1. Sb_S point defect in suspended monolayer 2H-MoS2: DFT-HSE06 (remark: not checked against measurements) E_form of the neutral defect relative to elemental solid Sb and α-S 2.51 eV
2. an adatom of Au on free-standing monolayer GaSe: rev-vdW-DF2 (remark: not checked against measurements) formation energy for charge state q = 0, with μ_Au from face-centered cubic Au 2.46 eV
3. interstitial Cu inside the layer of free-standing monolayer InSe: r2SCAN+rVV10 (remark: depends on the cell's size; the same atoms are lower as another defect; not checked against measurements) formation energy for charge state q = 0, with μ_Cu from face-centered cubic Cu 1.98 eV
4. substitutional Mo on the Se sublattice next to an adjacent V_Se in the same Se sublayer of unsupported monolayer 2H-MoSe2: rev-vdW-DF2 (remark: not checked against measurements) formation energy when neutral (from bcc Mo and solid Se) 6.95 eV, zero-charge formation energy in Mo-rich growth conditions 5.10 eV, zero-charge formation energy in Se-rich growth conditions 8.79 eV
5. P substituting for Se in free-standing monolayer 1T-SnSe2: DFT-HSE06 (remark: not checked against measurements) formation energy when neutral (from black P and solid Se) 2.10 eV
6. Si substituting for S in free-standing monolayer 1T-SnS2: DFT-HSE06 (remark: the same atoms are lower as another defect; not checked against measurements) formation energy when neutral (from diamond-structure Si and α-S) 3.26 eV
7. NH on Se's site in free-standing monolayer 1T-PtSe2: DFT-HSE06 (remark: a hybrid suits the metal reservoir poorly; not checked against measurements) formation energy when neutral (from N2 gas, H2 gas and solid Se) 1.60 eV
8. As_Se point defect in suspended monolayer 2H-WSe2: r2SCAN+rVV10 (remark: depends on the cell's size; a carrier spreads over the cell; a lower bound, as the guest's own compounds aren't counted; not checked against measurements) neutral-state formation energy at W-rich chemical potentials, with solid arsenic as the As source 0.93 eV, neutral-state formation energy at Se-rich chemical potentials, with solid arsenic as the As source 1.74 eV